First-principles data

Crystal  Space group  System  Functional  net magnetic moment μ [μB/atom]
Hf1 O4 V1  #65  -3% biaxial strain in the (001) plane  AM05  0.2